Simulation summary

formula  case  functional  remark  result
H-decorated V_N near the interface between Si$_{3}$N$_{4}$ and the polar GaN surfaces  a-Si$_{3}$N$_{4}$/GaN(0001) Ga-face, interface 1, 1.2 Å into the a-Si$_{3}$N$_{4}$  HSE06  one site in one model; the passivant doesn't stay bonded at the defect; this method missed its lab check  +2/0 CTL relative to the GaN VBM 2.09 eV
C on Ga's site with added H near the interface of SiO2 on the polar faces of GaN  Ga-face GaN(0001)/SiO$_{2}$, interface no. 1, 3.7 Å on the GaN side  HSE06  one site in one model; the passivant doesn't stay bonded at the defect; this method missed its lab check  +2/0 CTL relative to the GaN VBM 1.85 eV
C_N near the interface of pseudomorphic Al$_{0.25}$Ga$_{0.75}$N on GaN(0001)  Ga-face GaN(0001)/Al$_{0.25}$Ga$_{0.75}$N, interface no. 1, 4.2 Å on the GaN side  r²SCAN  one site in one model; one charge is only metastable; the same calculation in HSE06 missed its lab check  +1/0 CTL relative to the GaN VBM -0.12 eV
interstitial H near the pseudomorphic Al$_{0.5}$Ga$_{0.5}$N/GaN(0001) interface  5.3 Å from interface 1 on the GaN side, Ga-polar GaN(0001)/Al$_{0.5}$Ga$_{0.5}$N, bound to 1 N in the +1 charge state and 3 Ga in the -1 state  r²SCAN  one site in one model; a metastable level in HSE06; the same calculation in HSE06 missed its lab check  0/-1 CTL relative to the GaN VBM 1.50 eV
near-interface H interstitial at HfO$_{2}$ on GaN(0001)  interface 2: HfO$_{2}$ on the (000-1) N-terminated face of GaN, site 2.4 Å into the GaN, bonded to 1 N at q = +1, to 3 Ga at q = -1  HSE06  one site in one model; one charge is only metastable; its depth differs with its charge; this method missed its lab check  +1/0 CTL relative to the GaN VBM 5.54 eV; E$_{c}$ − E(+1/0), GaN -2.33 eV; (+1/0) charge transition level above the VBM of amorphous HfO$_{2}$ 6.20 eV; E$_{C}$ − E$_{t}$ (+1/0, a-HfO$_{2}$) -0.65 eV; +1/-1 CTL relative to the GaN VBM 3.51 eV; E$_{c}$ − E(+1/-1), GaN -0.29 eV
V_N carrying 2 extra H atoms near the Al$_{2}$O$_{3}$/GaN(0001) heterointerface  Ga-face GaN(0001)/Al$_{2}$O$_{3}$, interface no. 1, 1.5 Å on the GaN side  HISS  one site in one model; a metastable level in HSE06; the passivant doesn't stay bonded at the defect; the defect moves or rebonds away from this site; includes a wider rearrangement of the stack; its depth differs with its charge; the same calculation in HSE06 missed its lab check  +3/+2 CTL relative to the GaN VBM 3.16 eV
nitrogen vacancy (V_N) in the vicinity of the Al$_{2}$SiO$_{5}$/GaN(0001) interface  in GaN, 1.5 Å from interface 1 (GaN (0001), Ga face, against Al$_{2}$SiO$_{5}$), 4 Ga neighbours  TASK  one site in one model; the defect moves or rebonds away from this site; the same calculation in HSE06 missed its lab check  +1/-1 CTL relative to the GaN VBM 2.58 eV